Calculated properties

Sr4Zn [I4/mmm], +1.2% biaxial strain in the (100) plane | DFT-LDA | average volume per atom: 37.2 A^3/atom
ZrCoZn5 [P4/mmm], -2.4% biaxial strain in the (001) plane | r²SCAN | unit cell dimension a: 4.082 angstrom | length of lattice vector c: 6.465 angstrom | D_calc: 7.354 g/cm³ | average nearest-neighbour interatomic distance: 2.529 angstrom | shortest center-to-vertex distance in the Co coordination polyhedron: 2.413 angstrom | longest center-to-vertex distance in the Co coordination polyhedron: 2.413 angstrom
ScAgZn6 [P4/mmm] | WC | computed electronic band gap: 0.00 eV
VPt₄Si₅ [P3m1], +0.8% biaxial strain in the (0001) plane | PET-OMat-S (machine-learned potential) | average volume per atom: 16.6 A^3/atom
HfMnRhFe [F-43m] | PET-OMat-S (machine-learned potential) (remark: doubtful: the cell is unstable against strain in DFT) | bulk modulus K: 150 GPa
Mg₆SSeTe₄ [P3m1] | r²SCAN | computed lowest direct band-gap energy E_dir: 2.405 eV
ordered Cs₀.₅Na₀.₅Te₀.₅Se₀.₅ [P3m1] | GGA-PBEsol | formation energy from the elements: -0.76 eV atom⁻¹
TiRh [P4/mmm], +1.5% uniaxial strain along [001] | rSCAN | mean carrier speed at the Fermi energy: 3.607 10⁵ m/s